| Compound | Symmetry | System | Method | Remark | Result |
|---|---|---|---|---|---|
| CoSn$_4$ | Ccce | - | MACE-MPA-0 (machine-learned potential) | - | enthalpy of formation -0.05 eV per atom |
| Ca$_2$CuF$_8$ | C2/m | - | PBEsol | - | magnetization M 0.09 μB/atom |
| Pd$_6$Se$_7$Cl | Pm | closely spaced impurity pair | r²SCAN | - | a 7.432 Å; cell parameter along the b axis 7.465 Å; lattice constant c 10.59 Å; closest separation of the Cl atom pair 3.522 Å |
| WPtCu | P4/nmm | - | HSE06 | doubtful: it includes the strain energy of another functional's geometry | enthalpy of formation -0.18 eV per atom |
| CaNiGa$_4$ | Pmma | - | HSE06 | doubtful: it includes the strain energy of another functional's geometry | enthalpy of formation -0.42 eV per atom |
| Cd$_5$ZnS$_5$Se | Cm | - | RS-DDH | - | computed widest DOS gap near the Fermi level E$_F$ 2.374 eV; computed energy gap between occupied and unoccupied states 2.374 eV |
| Hf$_5$Mo$_5$Ge$_6$ | P321 | point defect $\mathrm{Si_{Ge}}$ (next to 2 Ge, 5 Hf and 4 Mo), substituted fraction x = 1/12 | PBEsol | - | substitution energy -0.42 eV |
| ZrTi$_3$Zn$_8$ | P3m1 | neutral point defect $\mathrm{V_{Ti}}$ (next to 3 Ti, 12 Zn and 1 Zr), 36-atom supercell | PBEsol | - | electronic DOS in a window of about ±0.4 eV centered on the Fermi energy 0.734 states/eV per atom; spin polarisation in the vicinity of the Fermi level -9.85 %; total spin magnetic moment of the cell 10.7 μB; maximum local spin moment 0.998 μB |
| Rb$_2$HfClBr$_5$ | I4mm | neutral point defect $\mathrm{Br_{Cl}}$, 36-atom supercell, elemental reference states | HSE06 | doubtful: it includes the strain energy of another functional's geometry | defect formation enthalpy ΔH$_f$ 0.45 eV |
| MgPd2Sb | Fm-3m | (110) surface, 6.8 Å film | r2SCAN+SOC | - | electronic DOS in a window of about ±0.2 eV centered on the Fermi energy 0.537 states/eV per atom |
| stannite Cu2ZnGeS4 | I-42m | Ir substituting for Zn, 1 in 4 | PBEsol | - | computed energy gap between occupied and unoccupied states 0.000 eV |
| La$_2$Ir$_4$ZnGe$_3$ | P$\bar{4}$m2 | neutral point defect $\mathrm{V_{La}}$, 30-atom supercell | HSE06 | - | electronic DOS in a window of about ±0.4 eV centered on the Fermi energy 0.394 states/eV per atom |
| Rh$_3$Al | P4/mbm | - | optPBE-vdW | - | electronic DOS in a window of about ±0.4 eV centered on the Fermi energy 0.865 states/eV per atom |
| YPdBC | - | thin film exposing the (100) face, ~9 Å thick, indexed on the ordered crystal's axes, outermost Pd replaced by Pt | rev-vdW-DF2 | - | vacuum work function 4.18 eV |
| Sr$_2$AuAl(11$\bar{2}$0) surface | R3m | film thickness 9.0 Å | PBEsol | - | computed E$_{gap}$ 0.00 eV |
| Pd₃AuTe₈ | C2/m | neutral point defect V_{Pd} (site 2 of 2), 36-atom supercell, referenced to the pure elements | r²SCAN | - | defect formation enthalpy ΔH$_f$ 1.52 eV |
| La$_3$GdCd$_{12}$ | P$\bar{6}$m2 | - | PBEsol | - | computed E$_{gap}$ 0.00 eV |
| Au$_8$Ag(110) surface | I4/mmm | film thickness 12.2 Å | LDA | - | electronic DOS in a window of about ±0.2 eV centered on the Fermi energy 0.294 states/eV per atom |
| MgHfPt$_2$Sb$_2$(110) surface | I$\bar{4}$2d | film thickness 8.9 Å | HSE06 | doubtful: it includes the strain energy of another functional's geometry | surface energy σ 1.35 J/m2 |
| Te4O9 | R-3 | As substituting for Te (6-fold site), 1 in 8 | r²SCAN | doubtful: it includes the strain energy of another functional's geometry | substitution energy 1.37 eV |
| Ti$_3$In$_3$Al$_2$(10$\bar{1}$0) surface | P$\bar{6}$2m | film thickness 6.4 Å | r²SCAN | - | electronic DOS in a window of about ±0.2 eV centered on the Fermi energy 0.837 states/eV per atom |
| TaSbO$_5$ | Pmc2$_1$ | - | PBEsol | - | static refractive index n(0) averaged over directions 2.163 |
| Hf$_2$TaGe$_6$(001) surface | C222 | film thickness 13.8 Å | r²SCAN | - | vacuum work function 3.84 eV |
| MgRh$_4$Zn$_3$(11$\bar{2}$0) surface | R$\bar{3}$m | film thickness 4.2 Å | HSE06 | doubtful: it includes the strain energy of another functional's geometry | surface energy σ 1.75 J/m2 |
| Mg$_2$PbS$_3$(11$\bar{2}$0) surface | P$\bar{3}$m1 | film thickness 7.6 Å | PBEsol | - | surface energy σ 0.62 J/m2 |
| In$_5$AlP$_6$ | C2 | neutral point defect $\mathrm{P_{i}}$, 36-atom supercell | HLE17 | - | total spin magnetic moment of the cell 1 μB; maximum local spin moment 0.305 μB |
| Pd$_3$SbO$_8$ | R$\bar{3}$m | neutral point defect $\mathrm{O_{i}}$, 24-atom supercell, elemental reference states | PBEsol | - | defect formation enthalpy ΔH$_f$ 1.21 eV |
| FeCo$_3$Ga$_2$ | P4/mmm | - | r²SCAN | - | magnetization M 0.87 μB/atom |
| LaRuZn(10$\bar{1}$0) surface | P$\bar{6}$2m | film thickness 6.0 Å | PET-MAD-S 1.6 (machine-learned potential) | - | surface energy σ 1.11 J/m2 |
| Sr2Pd4As3Sb | P-4m2 | neutral Sr vacancy, 30-atom cell, from the pure elements | mBEEF | doubtful: it includes the strain energy of another functional's geometry | defect formation enthalpy ΔH$_f$ 3.65 eV |
| chalcopyrite copper aluminum disulfide | I$\bar{4}$2d | point defect $\mathrm{Se_{Cu}}$, substituted fraction x = 1/8 | r²SCAN | - | substitution energy 3.01 eV |
| RuAl$_6$ | Cmcm | - | HSE06 | - | electronic DOS in a window of about ±0.4 eV centered on the Fermi energy 0.221 states/eV per atom |